First-principles data

Crystal  Symmetry  Functional  Volume [Å³/atom]
Ti$_2$Al intermetallic  I4/mcm  HSE06  16.9